First-principles data

When CrHfNSe2 (P3) is calculated with r2SCAN+rVV10, the formation energy is -1.36 eV per atom. We ran r2SCAN+U on Fe2MoO6 (Pbcn) and found that its formation energy is -1.78 eV per atom. We ran OFR2 on VMn3 (Immm) and found that its formation energy is -0.08 eV per atom. When Cr6B (P4/mmm) is calculated with r2SCAN, the formation energy is 0.12 eV per atom. When Y2ZrGeSe6 (C2/m) is calculated with r2SCAN+rVV10, the formation energy is -1.55 eV per atom. When BiGeTe3 (P-31c) is calculated with r2SCAN+rVV10, the formation energy is -0.19 eV per atom. We ran PBEsol on ZrSnGe (Cmcm) and found that its formation energy is -0.54 eV per atom. When GeSeS2 (P212121) is calculated with r2SCAN, the formation energy is -0.22 eV per atom. We ran r2SCAN+rVV10 on La2CoSb3 (P-1) and found that its formation energy is -0.80 eV per atom. We ran r2SCAN on Ti6CN (P-31c) and found that its formation energy is -0.78 eV per atom. We ran r2SCAN on Nd2Tb4O8(O2) (C2/c) and found that its formation energy is -3.46 eV per atom. When pseudocubic Si3P4 (P-43m) is calculated with r2SCAN+rVV10, the formation energy is -0.15 eV per atom. When Ag3Sn5Bi2 (P4/mmm) is calculated with r2SCAN+rVV10, the formation energy is 0.15 eV per atom. We ran r2SCAN on chalcopyrite zinc germanium arsenide and found that its formation energy is -0.23 eV per atom. When it is measured, the formation enthalpy is -73.2 kJ/mol. We ran r2SCAN+U on InTi2RuO5 (Pmma) and found that its formation energy is -2.48 eV per atom. When MnTaNb2S6 (Cmc21) is calculated with r2SCAN+rVV10, the formation energy is -1.25 eV per atom.